Calculated properties

KTaO3 perovskite, (110) film at +2% biaxial strain, space group Cmm2, pseudocubic axes a ≤ b by PBEsol on r2SCAN+rVV10 geometries (remark: not checked against measurements) => mean Z*aa(K) 1.15 e, mean Born effective charge Z*bb of K 1.15 e, ⟨Z*cc⟩ of K 1.17 e, mean Z*aa(Ta) 8.61 e, mean Born effective charge Z*bb of Ta 8.61 e, ⟨Z*cc⟩ of Ta 7.68 e